Nb2 S8 Sn1 Ti1 (space group Cm, #8), two-dimensional structure, 1 layer thick
functional: r²SCAN+D3(BJ)
calculated bandgap: 0.00 eV

O7 Sc2 V2 (space group C2/m, #12), (010) surface, 8.9-Å-thick slab
functional: r²SCAN+D3(BJ)
remark: doubtful: the cells may differ in a second way, such as a distortion that only some of them made, so their differences needn't come from the stated change
calculated bandgap: 0.33 eV

Ga1 In1 Se2 (space group C2/m, #12), two-dimensional structure, 2L
functional: r²SCAN+D4
CBM depth below vacuum: 4.13 eV

Mg4NiB15 (space group Cm), middle pair
functional: PET-OMat-S+D3(BJ) (machine-learned potential)
defect–defect interaction energy (negative if attractive): -0.990 eV

B20 PtAl
functional: DFT-LDA
DOS within ~0.4 eV of E_F: 0.242 states/eV per atom

Al4 Co1 Ni2 Ti1 (space group P4/mmm, #123), substitutional Nb on the Ti site, 1 out of 4
functional: PET-MAD-S 1.6 (machine-learned potential)
substitutional energy: 0.47 eV

Ge2 Se10 Sn3 (space group P-3m1, #164), substitutional In on the Sn site (site 2 of 2), 1 out of 9
functional: DFT-LDA
remark: doubtful: it includes the strain energy of another functional's geometry
substitutional energy: 0.03 eV

Lu1 Zn2 (space group Imma, #74)
functional: r²SCAN+SOC
calculated bandgap: 0.00 eV

Ga1 In3 Te4 (space group R-3m, #166), (11-20) surface, 8.6-Å-thick slab
functional: r2SCAN meta-GGA
surface energy γ: 0.22 J m⁻²

C1 N1 Sc8 Si4 (space group Cmmm, #65)
functional: r2SCAN meta-GGA
mean bond length at the C site for 6-fold coordination: 2.210 Å

Ca1 La2 N1 Sb1 (space group P4/mmm, #123), neutral interstitial O atom, supercell size: 30 atoms
functional: r2SCAN meta-GGA
displacement d_max of the most displaced host atom: 0.385 Å

Ge2 Si2 Ta1 Ti3 (space group Pmm2, #25)
functional: r2SCAN meta-GGA
DOS within ~0.4 eV of E_F: 0.514 states/eV per atom

Nb1 Ru6 Ta2 Ti3 (space group P4mm, #99), substitutional Zr on the Ta site (site 2 of 2), 1 out of 4
functional: r2SCAN meta-GGA
substitutional energy: -0.61 eV

Zn6S2SeTe3 (space group Cm)
functional: rSCAN
remark: doubtful: it includes the strain energy of another functional's geometry
formation enthalpy: -0.71 eV atom⁻¹

Ag2Cr2O7 (silver dichromate) (space group P-1, #2)
functional: r2SCAN meta-GGA
cell parameter a: 6.791 Å
unit-cell edge length b: 6.983 Å
unit-cell parameter c: 7.054 Å

Co1 Cu2 Ni2 (space group P-3m1, #164), substitutional Pd on the Co site, 1 out of 7
functional: HSE06 hybrid DFT
remark: doubtful: the cell isn't fully relaxed
DOS within ~0.4 eV of E_F: 0.289 states/eV per atom
DOS spin polarization near E_F: -16.94 %
net spin magnetic moment per cell: 26.7 μ_B
maximum local spin moment: 2.298 μ_B

Na2ScO6I (space group R-3), (11-20) surface, 5.5 Å film
functional: HSE06 hybrid DFT
CBM depth below vacuum: 3.37 eV

Ga4 La2 Pt1 Zn3 (space group P-4m2, #115), neutral Zn antisite on the La site, supercell size: 30 atoms
functional: r2SCAN meta-GGA
average outward displacement of the defect's nearest neighbors: 0.001 Å
displacement d_max of the most displaced host atom: 0.190 Å

Cd1 Te3 Zn2 (space group Cmc2_1, #36), (100) surface, 19.7-Å-thick slab
functional: HSEsol
calculated minimum direct energy gap: 2.189 eV

S4 Sn1 Te1 (space group Pmn2_1, #31), two-dimensional structure, 1 layer thick
functional: TPSS
harmonic average of the effective mass of holes over crystal directions: 0.511 mₑ

Co2 In1 Ta1 (space group Fm-3m, #225)
functional: PET-OMat-S (machine-learned potential)
B_0: 181 GPa

Ca2 Ir3 Si1 (space group R-3m, #166), neutral interstitial H atom, supercell size: 24 atoms
functional: BLYP
DOS within ~0.4 eV of E_F: 0.565 states/eV per atom

Ca1 Li1 Sb1 (space group Pnma, #62), (001) surface, 8.2-Å-thick slab
functional: HSE06 hybrid DFT
calculated minimum direct energy gap: 1.365 eV

Br1 H3 O1, neutral H vacancy in a sheet, supercell size: 35 atoms
functional: MS-B86bl
remark: doubtful
CBM depth below vacuum: 6.10 eV